- Hf5Fe4Co (P4/mmm): r2SCAN + SOC magnetocrystalline anisotropy constant 1.68 MJ/m³, magnetic anisotropy energy (MAE) 0.33 meV per magnetic atom